Calculations on WN (0001) grown on Ag2ZnSiS4 (010) with r2SCAN+rVV10 (remark: this method failed a lab check: work of separation) yield a work per unit area to separate the interface into two free surfaces of 2.27 J/m^2.
Calculations on Pnnm InS(100) on Pm-3m BaSnO3(100) with r2SCAN+rVV10 yield a work per unit area to separate the interface into two free surfaces of 0.655 J/m^2, a minimum interfacial distance of 2.22 Å and an interface dipole potential of 1.73 eV.
Calculations on CuAl2 (101) grown on ZnCl2 (100), lattice match 2 with r2SCAN+rVV10 (remark: this method failed a lab check: work of separation) yield a work per unit area to separate the interface into two free surfaces of 0.800 J/m^2.
With r2SCAN+rVV10, we obtain for PbZrO3 (001) grown on GaAs (100), lattice match 2 a work per unit area to separate the interface into two free surfaces of 1.22 J/m^2, a minimum interfacial distance of 1.88 Å and an interface dipole potential of -0.668 eV.
Calculations on Fm-3m Na2S(110) on Fm-3m Na2Se(110), fit 3 with r2SCAN+rVV10 yield a work per unit area to separate the interface into two free surfaces of 0.948 J/m^2, a minimum interfacial distance of 2.82 Å and an interface dipole potential of -0.121 eV.
Calculations on Al (111) grown on Rh (111), lattice match 4 with r2SCAN+rVV10 yield a work per unit area to separate the interface into two free surfaces of 5.47 J/m^2, a minimum interfacial distance of 2.51 Å and a work function of Al minus that of Rh of -1.12 eV.
Calculations on CuAlS2 (110) grown on InSb (110) with r2SCAN+rVV10 yield a work per unit area to separate the interface into two free surfaces of 0.317 J/m^2, a minimum interfacial distance of 2.65 Å and an interface dipole potential of 0.794 eV.
Calculations on R3m GeTe(11-20) on Cmcm Sr3Sn2O7(100) with r2SCAN+rVV10 yield a work per unit area to separate the interface into two free surfaces of 0.775 J/m^2, a minimum interfacial distance of 1.84 Å and an interface dipole potential of 2.44 eV.
With r2SCAN+rVV10, we obtain for Cs2PtC2 (10-10) grown on LiBr (110), lattice match 2 a work per unit area to separate the interface into two free surfaces of 0.179 J/m^2, a minimum interfacial distance of 3.64 Å and an interface dipole potential of -0.283 eV.
Calculations on Ni2In3 (0001) grown on Sr3SnO (100), lattice match 2 with r2SCAN+rVV10 yield a work per unit area to separate the interface into two free surfaces of 1.58 J/m^2, a minimum interfacial distance of 2.75 Å and a work function of Ni2In3 minus that of Sr3SnO of 1.31 eV.
With r2SCAN+rVV10, we obtain for CuAlS2 (101) grown on Ge (110) a work per unit area to separate the interface into two free surfaces of 0.967 J/m^2, a minimum interfacial distance of 2.30 Å and an interface dipole potential of 0.227 eV.
Calculations on rhombohedral Ga2O3 (10-11) grown on ZrGeO4 (001) with r2SCAN+rVV10 yield a work per unit area to separate the interface into two free surfaces of 1.48 J/m^2, a minimum interfacial distance of 1.84 Å and an interface dipole potential of 0.603 eV.
With r2SCAN+rVV10, we obtain for Lu2O3 (110) grown on BaTe (100) a work per unit area to separate the interface into two free surfaces of 0.936 J/m^2, a minimum interfacial distance of 2.74 Å and an interface dipole potential of -0.976 eV.
With r2SCAN+rVV10, we obtain for ZnO (11-20) grown on CaCO3 (10-11) a work per unit area to separate the interface into two free surfaces of 0.792 J/m^2, a minimum interfacial distance of 1.99 Å and an interface dipole potential of 0.717 eV.
With r2SCAN+rVV10, we obtain for R32 Ni3S2(01-12) on Pmmn Cu3Al(100), fit 4 a work per unit area to separate the interface into two free surfaces of 1.99 J/m^2, a minimum interfacial distance of 2.33 Å and a work function of Ni3S2 minus that of Cu3Al of 0.127 eV.
With r2SCAN+rVV10, we obtain for WSi2 (110) grown on WN (0001), lattice match 3 a work per unit area to separate the interface into two free surfaces of 5.50 J/m^2, a minimum interfacial distance of 2.46 Å and a work function of WSi2 minus that of WN of -0.939 eV.
With r2SCAN+rVV10, we obtain for LaOCl (001) grown on K2S (110) a work per unit area to separate the interface into two free surfaces of 0.295 J/m^2, a minimum interfacial distance of 2.99 Å and an interface dipole potential of 1.01 eV.
Calculations on CaCO3 (10-14) grown on Ta3N5 (001) with r2SCAN+rVV10 yield a work per unit area to separate the interface into two free surfaces of 1.15 J/m^2, a minimum interfacial distance of 2.13 Å and an interface dipole potential of -0.290 eV.
With r2SCAN+rVV10, we obtain for NbC (100) grown on Cu (111), lattice match 4 a work per unit area to separate the interface into two free surfaces of 2.31 J/m^2, a minimum interfacial distance of 2.02 Å and a work function of NbC minus that of Cu of -1.20 eV.
Calculations on Pb (111) grown on TiN (100) with r2SCAN+rVV10 yield a work per unit area to separate the interface into two free surfaces of 0.850 J/m^2, a minimum interfacial distance of 3.08 Å and a work function of Pb minus that of TiN of 0.829 eV.
Calculations on AlNbO4 (001) grown on BaSnO3 (100) with r2SCAN+rVV10 yield a work per unit area to separate the interface into two free surfaces of 1.17 J/m^2, a minimum interfacial distance of 1.93 Å and an interface dipole potential of 0.661 eV.
Calculations on Nb5Si3 (100) grown on Cu (100), lattice match 2 with r2SCAN+rVV10 yield a work per unit area to separate the interface into two free surfaces of 3.67 J/m^2, a minimum interfacial distance of 2.31 Å and a work function of Nb5Si3 minus that of Cu of -0.0850 eV.
With r2SCAN+rVV10, we obtain for Cu2SiSe3 (010) grown on CdZnTe2 (100) [zincblende (110)] a work per unit area to separate the interface into two free surfaces of 0.271 J/m^2, a minimum interfacial distance of 2.66 Å and an interface dipole potential of 0.528 eV.
Calculations on NbGa3 (001) grown on cubic ZnS (100) with r2SCAN+rVV10 (remark: this method failed a lab check: work of separation) yield a work per unit area to separate the interface into two free surfaces of 1.68 J/m^2.
Calculations on TiO2 (110) (P42/mnm) grown on cubic GeTe (110), lattice match 2 with r2SCAN+rVV10 yield a work per unit area to separate the interface into two free surfaces of 0.385 J/m^2, a minimum interfacial distance of 1.92 Å and an interface dipole potential of 0.211 eV.
Calculations on TiN (100) grown on CaMg2Bi2 (10-11) with r2SCAN+rVV10 (remark: this method failed a lab check: work of separation) yield a work per unit area to separate the interface into two free surfaces of 0.722 J/m^2.
With r2SCAN+rVV10, we obtain for LiO (0001) grown on KNO3 (11-20) a work per unit area to separate the interface into two free surfaces of 0.577 J/m^2, a minimum interfacial distance of 1.95 Å and an interface dipole potential of -0.802 eV.
With r2SCAN+rVV10, we obtain for I41/amd Sn(100) on Fd-3m Ti2C(100) a work per unit area to separate the interface into two free surfaces of 2.47 J/m^2, a minimum interfacial distance of 2.40 Å and a work function of Sn minus that of Ti2C of 0.177 eV.
Calculations on R32 Ni3S2(10-11) on P63/mmc BaAgP(10-10) with r2SCAN+rVV10 (remark: this method failed a lab check: work of separation) yield a work per unit area to separate the interface into two free surfaces of 0.842 J/m^2.
Calculations on InGaSb2 (100) [zincblende (110)] grown on Pb2O3 (100) with r2SCAN+rVV10 yield a work per unit area to separate the interface into two free surfaces of 0.646 J/m^2, a minimum interfacial distance of 1.77 Å and an interface dipole potential of -0.0932 eV.
With r2SCAN+rVV10, we obtain for I4/mmm In(101) on Pm-3m MgPd(111) a work per unit area to separate the interface into two free surfaces of 2.51 J/m^2, a minimum interfacial distance of 2.76 Å and a work function of In minus that of MgPd of -0.453 eV.
With r2SCAN+rVV10, we obtain for I41/amd MoB(001) on Fm-3m Cu(100), fit 4 a work per unit area to separate the interface into two free surfaces of 3.52 J/m^2, a minimum interfacial distance of 1.99 Å and a work function of MoB minus that of Cu of 0.164 eV.